We ran MACE-MPA-0+D3(BJ) (machine-learned potential) on MgSnO2 in No. 25 (Pmm2 configuration, 75% heteroatomic pairs) (remark: doubtful: it relaxed to a cell whose proportions differ from the given one's by over 8%) and found that its energy relative to the Imma order is 12.71 meV/atom.